Simulation summary

compound & system & method & remark & result \\
\hline
the aqueous cleavage of the Si-B bond of Si(OH)3-BH3⁻ (a cluster model of boron-doped silicon) by F⁻ & 3 further explicit waters, etchant at 1 mol/L, dissociative path & ωB97M-V/SMD//B3LYP-D4 & this method missed its lab check; continuum solvation is poor at so high a charge & Gibbs energy of the reactant complex relative to the separated reactants (25 °C) 33.4 kJ/mol; Gibbs energy of the first transition state relative to the separated reactants (H transfer, 25 °C) 153.5 kJ/mol; Gibbs energy of the first intermediate relative to the separated reactants (with the bond whole, 25 °C) 55.2 kJ/mol; Gibbs energy of the second transition state relative to the separated reactants (3 H transfers, 25 °C) 90.1 kJ/mol; Gibbs energy of the second intermediate relative to the separated reactants (with the bond broken and nothing in its place, 25 °C) 56.6 kJ/mol; Gibbs energy of the third transition state relative to the separated reactants (Si-F forms, 25 °C) 81.1 kJ/mol \\
the aqueous cleavage of the Cd-S bond of Cd(OH)(H2O)2-SH (a cluster model of CdS) by H3PO4 & 3 further explicit waters, etchant at 1 mol/L, direct path with no adduct & r2SCAN-D4/SMD//B3LYP-D4 & this method missed its lab check; includes the metal's uptake of water; the metal may hold too few waters & Gibbs energy of the reactant complex relative to the separated reactants (25 °C) -54.4 kJ/mol; Gibbs energy of the transition state relative to the separated reactants (2 Cd-O bonds form and Cd-S breaks, 25 °C) -10.9 kJ/mol; Gibbs energy of the product complex relative to the separated reactants (25 °C) -14.9 kJ/mol \\
aqueous cleavage of the Si-O bond of Si(OH)3-OGe(OH)3 (a cluster model of SiGe's oxide) by HF2⁻ with NH4⁺ & 1 M pre-complexed etchant, +3 explicit H2O, associative route & r2SCAN-D4/SMD//B3LYP-D4 & this method missed its lab check & Gibbs energy of the reactant complex relative to the separated reactants (25 °C) -9.9 kJ/mol; Gibbs energy of the first transition state relative to the separated reactants (Si-F forms, 25 °C) 36.5 kJ/mol; Gibbs energy of the first intermediate relative to the separated reactants (adduct, 25 °C) 15.5 kJ/mol; Gibbs energy of the second intermediate relative to the separated reactants (adduct, 25 °C) 21.6 kJ/mol; Gibbs energy of the product complex relative to the separated reactants (25 °C) -13.0 kJ/mol \\
the aqueous cleavage of the Si-O bond of Si(OH)2F-OSiH3 (a cluster model of SiO2) by HF2⁻ & 1 further explicit water, etchant at 1 mol/L, associative path & PBE0-D3(BJ)/SMD//B3LYP-D4 & this method missed its lab check; with so few waters the separated reactants lie too high, so the etchant seems too reactive & Gibbs energy of the reactant complex relative to the separated reactants (25 °C) -0.1 kJ/mol; Gibbs energy of the first transition state relative to the separated reactants (Si-F forms, 25 °C) 26.0 kJ/mol; Gibbs energy of the intermediate relative to the separated reactants (adduct, 25 °C) 11.8 kJ/mol; Gibbs energy of the second transition state relative to the separated reactants (Si-O breaks and H transfer, 25 °C) 36.8 kJ/mol; Gibbs energy of the product complex relative to the separated reactants (25 °C) -8.6 kJ/mol \\
H3O⁺-assisted cleavage of the Sc–O bond by HF in water for the Sc(OH)2(H2O)-OSc(OH)2(H2O) cluster model of Sc2O3 & 3 extra explicit H2O, [preassociated etchant] = 1 M, via initial coordination of the entering group to the metal & ωB97M-V/C-PCM//B3LYP-D4 & this method missed its lab check; includes the metal's uptake of water; the metal may hold too few waters; forms with a further bridge, which can be much lower, were left out & Gibbs energy of the reactant complex relative to the separated reactants (25 °C) -208.9 kJ/mol; Gibbs energy of the first transition state relative to the separated reactants (Sc-F forms, 25 °C) -176.7 kJ/mol; Gibbs energy of the intermediate relative to the separated reactants (with the bond whole and a new group other than water on the metal, 25 °C) -245.3 kJ/mol; Gibbs energy of the second transition state relative to the separated reactants (Sc-O breaks, 25 °C) -197.3 kJ/mol; Gibbs energy of the product complex relative to the separated reactants (25 °C) -233.9 kJ/mol \\
aqueous oxidation of the Si-Si bond of SiH-Si at a corner of a ten-atom cage cut from silicon and capped with H, as on a (111) face (a cluster model of silicon) by H2SO5 & 1 mol dm⁻³ preassociated etchant, 3 further water molecules treated explicitly, oxidation in one elementary step & ωB97M-V/SMD//B3LYP-D4 & this method missed its lab check & Gibbs energy of the reactant complex relative to the separated reactants (25 °C) 27.3 kJ/mol; Gibbs energy of the transition state relative to the separated reactants (2 Si-O bonds form, Si-Si breaks, O-O breaks and 2 H transfers, 25 °C) 141.9 kJ/mol; Gibbs energy of the product complex relative to the separated reactants (25 °C) -443.6 kJ/mol \\
Si–Si oxidation by ClO⁻(aq) in silicon modeled as the Si(SiH3)3-SiH3 cluster & multistep oxidation in 1 M etchant with 3 extra explicit solvent waters & r2SCAN-D4/SMD//B3LYP-D4 & this method missed its lab check & Gibbs energy of the reactant complex relative to the separated reactants (25 °C) 40.6 kJ/mol; Gibbs energy of the intermediate relative to the separated reactants (with the bond whole, 25 °C) 41.1 kJ/mol; Gibbs energy of the second transition state relative to the separated reactants (Si-O forms, Si-Si breaks and O-Cl breaks, 25 °C) 32.1 kJ/mol; Gibbs energy of the product complex relative to the separated reactants (25 °C) -413.8 kJ/mol \\
aqueous-phase reaction SiF3-Si(SiH3)2GeH3 + HF2⁻ (Si–Si cleavage, SiGe cluster model) & 1 M etchant, 3 more waters treated explicitly, associative channel & ωB97M-V/C-PCM//B3LYP-D4 & this method missed its lab check & Gibbs energy of the reactant complex relative to the separated reactants (25 °C) 21.6 kJ/mol; Gibbs energy of the first intermediate relative to the separated reactants (adduct, 25 °C) -12.5 kJ/mol; Gibbs energy of the second transition state relative to the separated reactants (Si-F forms and H transfer, 25 °C) 6.0 kJ/mol; Gibbs energy of the second intermediate relative to the separated reactants (adduct, 25 °C) -2.6 kJ/mol; Gibbs energy of the third transition state relative to the separated reactants (Si-Si breaks, 25 °C) 27.7 kJ/mol; Gibbs energy of the third intermediate relative to the separated reactants (with the bond broken and a new group on the center, 25 °C) -1.9 kJ/mol \\
the aqueous cleavage of the Si-N bond of Si(SiH3)3-NHSiH3 (a cluster model of silicon-rich nitride) by HF2⁻ & 3 further explicit waters, etchant at 1 mol/L, associative path & r2SCAN-D4/SMD//B3LYP-D4 & this method missed its lab check & Gibbs energy of the reactant complex relative to the separated reactants (25 °C) 24.5 kJ/mol; Gibbs energy of the first transition state relative to the separated reactants (Si-F forms and H transfer, 25 °C) 45.8 kJ/mol; Gibbs energy of the intermediate relative to the separated reactants (adduct, 25 °C) 8.4 kJ/mol; Gibbs energy of the product complex relative to the separated reactants (25 °C) -9.8 kJ/mol \\
the aqueous cleavage of the Ge-Ge bond of Ge(GeH3)(OH)F-GeH3 (a cluster model of germanium) by F⁻ & 3 further explicit waters, etchant at 1 mol/L, associative path & LC-ωPBE-D3(BJ)/SMD//B3LYP-D4 & this method missed its lab check & Gibbs energy of the reactant complex relative to the separated reactants (25 °C) 29.5 kJ/mol; Gibbs energy of the first transition state relative to the separated reactants (Ge-F forms, 25 °C) 29.5 kJ/mol; Gibbs energy of the first intermediate relative to the separated reactants (adduct, 25 °C) 23.1 kJ/mol; Gibbs energy of the second transition state relative to the separated reactants (Ge-O forms and Ge-Ge breaks, 25 °C) 149.3 kJ/mol; Gibbs energy of the second intermediate relative to the separated reactants (with the bond broken and a new group on the center, 25 °C) 129.2 kJ/mol; Gibbs energy of the third transition state relative to the separated reactants (H transfer, 25 °C) 131.5 kJ/mol \\
wet-chemical oxidation by aqueous HO2⁻ of the Si-H bond in SiH(OH)2-H & multistep oxidation in 1 M etchant with 3 extra explicit solvent waters & ωB97M-V/C-PCM//B3LYP-D4 & this method missed its lab check & Gibbs energy of the reactant complex relative to the separated reactants (25 °C) -19.3 kJ/mol; Gibbs energy of the first transition state relative to the separated reactants (Si-O forms, 25 °C) 12.9 kJ/mol; Gibbs energy of the intermediate relative to the separated reactants (adduct, 25 °C) -8.6 kJ/mol; Gibbs energy of the product complex relative to the separated reactants (25 °C) -455.2 kJ/mol \\
Al-O cleavage reaction in the wet etch of Al silicate by aqueous OH⁻ (model cluster Al(OH)2(H2O)-OSi(OH)3) & 3 additional explicit water molecules, 1 M etchant, hydrolysis & DLPNO-CCSD(T)/CBS//B3LYP-D4 plus ωB97M-V/SMD solvation & this method missed its lab check; includes the metal's uptake of water; the metal may hold too few waters; forms with a further bridge, which can be much lower, were left out & Gibbs energy of the reactant complex relative to the separated reactants (25 °C) -71.0 kJ/mol; Gibbs energy of the transition state relative to the separated reactants (Al-O breaks, 25 °C) -17.0 kJ/mol; Gibbs energy of the product complex relative to the separated reactants (25 °C) -54.7 kJ/mol \\